Calculated properties

[DFT-r2SCAN] rhombohedral LiMg3Y4 (space group #166): cell volume per atom = 27.5 Å³ per atom
[DFT-r2SCAN] rhombohedral Ni3Ti4 (space group #148): cell volume per atom = 13.8 Å³ per atom
[r2SCAN+rVV10] tetragonal Bi2CaPd (space group #129): cell volume per atom = 25.7 Å³ per atom
[DFT-r2SCAN] Hf4WN4 (space group I4/m): cell volume per atom = 12.3 Å³ per atom